DFT results

Q: What does r2SCAN meta-GGA give for Ni3AgCu4 intermetallic (space group No. 10)?
A: The net magnetization is 0.09 μ_B/atom.